- CaGa2SiN4 (I-42m), neutral interstitial N (N_i), 32-atom supercell: r2SCAN+rVV10 calculated widest gap near the Fermi level 1.088 eV, calculated gap between filled and empty levels 1.088 eV